Simulation summary

HCl-adsorbed hydroxylated bixbyite In2O3 (111) surface, 3.4 bridging OH groups/nm², coverage 0.56 per nm², intact
functional: r2SCAN+rVV10
remark: at best metastable, as a reacted form is lower in r2SCAN+rVV10
shortest nonbonded Cl···O distance between adsorbate Cl and surface O: 2.96 Å
largest change in Cl-H bond length on adsorption: 0.007 Å

HCHO adsorbed on the α-cristobalite SiO2 (101) surface (4.9 single silanols nm⁻²), coverage 0.61 per nm², intact
functional: RPBE-D3//r2SCAN+rVV10
remark: the same calculation in r2SCAN+rVV10 missed its lab check; at best metastable, as a reacted form is lower in r2SCAN+rVV10
E_slab+ads − E_slab − E_ads,free: -0.44 eV

gaseous Co(SiCl3), name: (trichlorosilyl)cobalt
functional: ωB97X-D3(BJ)
ZPVE: 0.163 eV
lowest harmonic vibrational frequency: 83 cm⁻¹
maximum harmonic vibrational wavenumber: 548 cm⁻¹

clean Mo(110), C atom (bonded to 3 C and Ru; C-C 1.43 to 1.50 Å, C-Ru 2.16 Å) of intact adsorbed (2,4-dimethylpentadienyl)(ethylcyclopentadienyl)ruthenium, coverage 0.89 per nm²
functional: RPBE ΔSCF on r2SCAN+rVV10 geometries
remark: not checked against measurements; partly dissociated, with a bond stretched by over 18%
core-level C 1s binding-energy shift (relative to C bonded to 3 C and Ru in gaseous Ru(EtCp)(dmpd), 1.42, 1.43, 1.50 and 2.23 Å from its heavy neighbours, after adding the adsorbate-free surface's work function): -1.09 eV

MFM capacitor at 0 V (ferroelectric: tetragonal P4mm PbTiO3 (001), both electrodes: Pt (001)), 17 cation planes thick, ending in TiO2, fcc Pt strained to fit the film, abrupt single-domain model, with Hf in place of all the outermost cations at its top interface, polarized away from the top interface, planes counted from the interface that the polarization points away from
functional: r2SCAN+rVV10
remark: not checked against measurements
mean cation Bader charge q_Bader in cation plane 1: 2.54 e
mean cation Bader charge q_Bader in cation plane 2: 1.37 e
mean cation Bader charge q_Bader in cation plane 3: 2.29 e
mean cation Bader charge q_Bader in cation plane 4: 1.43 e
mean cation Bader charge q_Bader in cation plane 5: 2.29 e
mean cation Bader charge q_Bader in cation plane 6: 1.43 e

(2×1)-reconstructed Si(100) surface with one Si–OH and one Si–H per dimer, all Si–OH on the same side of the row, Cl atom (bonded to Si of the surface) of reacted ClF3 (split into Cl (on Si) and 3 × F (on Si)), coverage 0.85 per nm²
functional: r2SCAN on r2SCAN+rVV10 geometries
remark: other products may be lower
atoms-in-molecules (AIM) charge on Cl in the ground state: -0.73 e
atoms-in-molecules (AIM) charge on Cl with the core vacancy present and its charge counted: 0.03 e
core-hole-induced increase in the adsorbate's Bader electron count (overestimates CT): 0.23

amorphous InGaZnO4 quenched at 270 K/ps, O atom (bonded to 2 Ga and 2 Zn; 3.95 Å from the defect) at interstitial H (charge -1; as a hydroxyl; nearest metals Ga at 2.2 Å, Ga at 2.3 Å, Ga at 2.6 Å, Zn at 2.7 Å and Ga at 2.8 Å)
functional: DFT-r2SCAN
remark: such values missed their lab check; a learned potential made the glass; metals trap two of the electrons, and in HSE06 such forms are almost never as stable as charge +1; includes a lasting rearrangement of the glass
¹⁷O quadrupolar coupling constant C_Q: 2.62 MHz
η_Q: 0.16

gas-phase electron-impact dissociative ionization SiCl3(OCH2CF3) + e⁻ → SiCl2(OCH2CF3)⁺ (rearranged) + Cl + 2e⁻
functional: ωB97M-V//ωB97X-D3(BJ)
remark: not checked against measurements
thermodynamic energy threshold E_thr at 0 K: 11.40 eV

splitting of surface-bound MoI into adsorbed molybdenum and iodine atoms on Si-terminated tetragonal MoSi2(112)
functional: harmonic transition-state theory on RPBE//rev-vdW-DF2
lg(k_fwd/s⁻¹) at 200 °C: 3.7
lg(k_fwd/s⁻¹) at 300 °C: 5.2
lg(k_fwd/s⁻¹) at 400 °C: 6.2
base-10 logarithm of the per-site reverse rate constant in s⁻¹ at 300 °C and unit coverages: 11.5

Ru(CH2CHCHCH2)(CO)3 + 3/4 CH3CH2OH → Ru + 1/4 CH2CHCHCH2 + 3/4 CH3CHO + 3 CH2CO (Ru solid, all other species in the gas phase)
functional: r2SCAN+rVV10//rev-vdW-DF2
remark: this method missed its lab check, putting depositions too far uphill
electronic energy change of the reaction, ΔE: 3.45 eV
reaction free energy ΔG(T = 200 °C, p_i = 1 bar for each gas): 1.39 eV
reaction free energy ΔG(T = 300 °C, p_i = 1 bar for each gas): 1.01 eV
reaction free energy ΔG(T = 400 °C, p_i = 1 bar for each gas): 0.65 eV

amorphous HfO2 surface bearing 6.7 OH groups per nm², (3-aminopropyl)triethoxysilane adsorbed, 1.19 nm² cell, gas at 10 Pa
functional: transition-state theory on HSE06-D3(BJ)//r2SCAN+rVV10
remark: not checked against measurements; one patch of a glass that a learned potential made
log10 of the equilibrium fractional coverage of the molecular (non-dissociated) precursor state at 250 °C, ignoring its reactions: 0.0

Rh(O) Σ11 (113)/[1-10] symmetric tilt grain boundary, fcc Rh host with O at the boundary, most stable interstitial site, one solute atom per 0.84 nm²
functional: DFT-r2SCAN
remark: this method missed its lab check
solute segregation energy, referenced to an interstitial site in bulk Rh (negative values favour segregation): -0.64 eV

H-terminated Si(001)-(2×1) except at the reaction site, reaction B2H6(g) → BH3* + BH3(g) (dissociative adsorption) at the two atoms of one dimer (bare Ge and bare Ge), 2.36 nm² cell
functional: RPBE//r2SCAN+rVV10
remark: r2SCAN+rVV10 missed its lab check on barriers; the products lie above the transition state; the saddle covers only part of the step
activation barrier relative to the adsorbed state: 0.44 eV
ΔE_TS with reactants at infinite separation as reference: 0.62 eV
max(E_j − E_i) over all states i and later states j of the reaction path, including the desorbed state: 0.90 eV

amorphous In-Zn-O with In:Zn = 1:1, O atom (bonded to 4 Zn; 2.92 Å from the defect) at interstitial H (charge +1; as a hydroxyl; nearest metals Zn at 2.5 Å, In at 2.6 Å, In at 2.6 Å, Zn at 2.6 Å and Zn at 2.9 Å)
functional: DFT-r2SCAN
remark: not checked against measurements; a learned potential made the glass; includes a lasting rearrangement of the glass; without the cell's charged background, about 0.2 eV higher per unit of positive charge; with the core hole its sign may differ
initial-state O 1s core-level binding energy shift relative to the O average in the defect-free film: 0.38 eV
ΔE_B(O 1s, initial state) with respect to the same site in the defect-free cell: 0.00 eV

reaction NH* → H* + N* on Ni/Si-terminated NiSi(010) (axes b < a < c)
functional: rev-vdW-DF2
d(N–H) at the transition state for the bond being cleaved: 1.53 Å
magnitude of the imaginary vibrational wavenumber at the saddle point, slab kept rigid: 1216 cm⁻¹
transition-state net Bader charge of the adsorbate: -1.66 e
ZPE correction to the forward barrier: -0.17 eV

zero-bias junction of w-AlN(0001) with Ti-terminated TiN(111) on both sides, 8 cation planes thick, rock-salt TiN strained to fit the film, abrupt single-domain model
functional: PBEsol in Quantum ESPRESSO on r2SCAN+rVV10 geometries
remark: the same calculation in HSE06 missed its lab check; sensitive to spin
Φ_n (P pointing away from the interface): 1.80 eV
n-type Schottky barrier with polarisation pointing towards the interface: 2.08 eV
E_F − E_V at the interface that the polarisation points away from: 2.42 eV
depth of the valence-band maximum below the electrode Fermi level (P toward the interface): 2.13 eV

AlN in the wurtzite structure, (0001) film at +2% biaxial strain, lowest unconstrained path found for polarization reversal in 48 formula units
functional: r2SCAN+rVV10
V/N_cation at the transition state: 21.54 Å^3
lattice parameter ratio c/a of the transition-state structure: 1.568
theoretical energy band gap (at the transition state): 4.14 eV

amorphous Zn2SiO4, reaction Si-O + HF → Si-F + H-O of one molecule with one Si-O bond, at one 1.6 Å bond picked for a low transition state, with the attacked Si bonded to 4 O, and the leaving O to 1 Si and 1 Zn at an angle of 109° to the bond
functional: r2SCAN on r2SCAN+rVV10 geometries
remark: the same calculation in r2SCAN+rVV10 missed its lab check on reaction energies; a learned potential made the glass; other bonds change too; the search is unsure in glasses with a metal
net reaction energy E_rxn (reference: molecule in vacuum and empty glass matrix, negative values favorable): -0.90 eV

GaN(10-10)-supported Pt_3 cluster (bare support), lowest form found, unreacted with the surface
functional: rev-vdW-DF2
remark: the same calculation in r2SCAN+rVV10 missed its lab check; the program warned about an electronic state
average binding energy per atom of the supported cluster, free-atom reference (positive = bound): 4.51 eV

reaction NiCp(NO)(g) + 4 SiH3Cl(g) → NiSi2(s) + 2 SiCl2(g) + 2 C2H2(g) + CO(g) + 5 H2(g) + NH3(g)
functional: optB88-vdW//rev-vdW-DF2
remark: this method missed its lab check, putting depositions too far uphill
electronic energy change of the reaction, ΔE: 3.89 eV
reaction free energy ΔG(T = 200 °C, p_i = 1 bar for each gas): -0.32 eV
reaction free energy ΔG(T = 300 °C, p_i = 1 bar for each gas): -1.13 eV
reaction free energy ΔG(T = 400 °C, p_i = 1 bar for each gas): -1.95 eV

3C-SiC (space group F-43m), Er on C's site, charge +3, Er relaxed off the site, like an interstitial beside a vacancy, no free-carrier scattering, 1e20 defects/cm³
functional: PBEsol (partly with r2SCAN force constants) + T-matrix and Boltzmann transport
remark: the same calculation in r2SCAN missed its lab check on dopants that give free carriers; the defect's scattering is probably a little low; from a small supercell, whose images affect the defect strongly
average inverse phonon lifetime due to defects at 2 THz: 130 ns⁻¹
average inverse phonon lifetime due to defects at 3 THz: 72 ns⁻¹
average inverse phonon lifetime due to defects at 4 THz: 220 ns⁻¹
average inverse phonon lifetime due to defects at 6 THz: 110 ns⁻¹
average inverse phonon lifetime due to defects at 8 THz: 200 ns⁻¹
average inverse phonon lifetime due to defects at 12 THz: 190 ns⁻¹

polar orthorhombic (Pca21) ZrO2 with Te on 6.25% of the cation sites, stress-free, one quasi-random Zr30Te2O64 cell, single domain, axis 1 the long one and 3 along the polarization as counted from fluorite
functional: r2SCAN+rVV10
remark: not checked against measurements
piezo coefficient d33: -1.5 pm/V
piezo coefficient d31: -3.0 pm/V
piezo coefficient d32: -2.4 pm/V
piezo coefficient d15: -2.9 pm/V
piezo coefficient d24: 8.4 pm/V
effective piezoelectric coefficient d33,f of a clamped film along c: -3.27 pm/V

Hf silicate Hf-O scission by H2O2(aq) (cluster model HfF3-OSi(OH)3, no O-O scission), 3 further explicit waters, etchant at 1 mol/L, a path on which the metal first binds the new group
functional: r2SCAN-D4/SMD//B3LYP-D4
remark: this method missed its lab check; includes the metal's uptake of water; the metal may hold too few waters; forms with a further bridge, which can be much lower, were left out
Gibbs energy change ΔG for forming the prereaction complex from the separated reactants at 25 °C: -80.5 kJ/mol
ΔG‡(TS1) vs. separated reactants (Hf–O formation, 25 °C): -56.0 kJ/mol
free energy of intermediate 1 (bond not yet cleaved, new ligand other than water bound to the metal) at 25 °C with respect to the separated reactants: -74.2 kJ/mol
G(TS2, 2 H transfers) − G(separated reactants) at 25 °C: -40.9 kJ/mol
relative Gibbs energy ΔG of INT2 (bond uncleaved, incoming non-water group bound to the metal, 25 °C, separated reactants as zero): -71.2 kJ/mol
ΔG(separated reactants → Hf-O cleavage TS3) at 25 °C: -31.5 kJ/mol

gas-phase dissociation 1-C4F8⁺ → CF3CFCFCF2 + F⁺, parent molecule: octafluoro-1-butene
functional: ωB97M-V//ωB97X-D3(BJ)
remark: not checked against measurements
dissociation energy D_0: 11.73 eV